Calculated properties

With r2SCAN, we obtain for Ti2Ta4CN5 (P3m1) a formation energy of -1.24 eV per atom.
With optB88-vdW, we obtain for the gallium aluminum antimonide GaAl$_2$Sb$_3$ (Imm2, #44) a formation energy of -0.25 eV per atom.
Calculations on Al$_2$B$_3$P$_4$As (R3m, #160) with vdW-DF-C09 (remark: doubtful: it includes the strain energy of another functional's geometry) yield a formation energy of -0.21 eV per atom.
With LDA, we obtain for the tantalum niobium tungsten silicide TaNbWSi$_6$ (Fmm2, #42) a formation energy of -0.49 eV per atom.
With HSE06, we obtain for chalcopyrite magnesium germanium diarsenide a formation energy of -0.35 eV per atom.
Calculations on InB$_4$P$_3$As$_2$ (I-4m2, #119) with PET-MAD-S 1.6 (machine-learned potential) yield a formation energy of -0.20 eV per atom.
With HSE06, we obtain for the barium calcium hafnium oxide BaCaHf$_2$O$_6$ (Imm2, #44) (remark: doubtful: it includes the strain energy of another functional's geometry) a formation energy of -3.51 eV per atom.
With r2SCAN, we obtain for RuCo$_4$Al$_5$ intermetallic (P4/mmm, #123) a formation energy of -0.57 eV per atom.
With PBEsol, we obtain for NaPd$_2$ intermetallic (Fd-3m, #227) a formation energy of -0.10 eV per atom.
With r2SCAN, we obtain for the potassium indium oxide KInO$_2$ (P6$_3$/mmc, #194) a formation energy of -1.81 eV per atom.
Calculations on BaAuSn2Ge (I4mm) with vdW-DF3-opt2 yield a formation energy of -0.53 eV per atom.
With HSE06, we obtain for Mg$_2$ZrIn intermetallic (P4/mmm, #123) a formation energy of -0.25 eV per atom.
Calculations on Zn2As2O7 (C2/c) with r2SCAN yield a formation energy of -1.48 eV per atom.
With r2SCAN-L, we obtain for ordered Ba$_{0.5}$Ca$_{0.5}$ (P-3m1, #164) a formation energy of 0.08 eV per atom.
With BEEF-vdW, we obtain for MgCdHgZnS$_4$ (Pm, #6) a formation energy of -0.78 eV per atom.
With r2SCAN, we obtain for ZrFeIrIn intermetallic (F-43m, #216) a formation energy of -0.33 eV per atom.
Calculations on LuSc3N4 (P4/mmm) with PBEsol yield a formation energy of -2.04 eV per atom.
With AM05, we obtain for TaTiFe$_4$ intermetallic (F-43m, #216) a formation energy of -0.29 eV per atom.
With MS-PBEl, we obtain for LaTiPt$_2$Ga intermetallic (I-4m2, #119) a formation energy of -1.01 eV per atom.
With r2SCAN, we obtain for the titanium rhodium germanide TiRhGe (P6$_3$/mmc, #194) a formation energy of -0.78 eV per atom.
With r2SCAN, we obtain for the barium calcium silver arsenide BaCaAg$_2$As$_2$ (P-3m1, #164) a formation energy of -0.91 eV per atom.
With PBEsol, we obtain for Ta$_2$MoCB$_2$ (Pm, #6) a formation energy of -0.32 eV per atom.
With HSE06, we obtain for In$_4$Al$_2$NSb$_3$As$_2$ (Pm, #6) a formation energy of -0.14 eV per atom.
With vdW-DF2, we obtain for GaAl$_3$N$_2$P$_2$ (P3m1, #156) a formation energy of -0.67 eV per atom.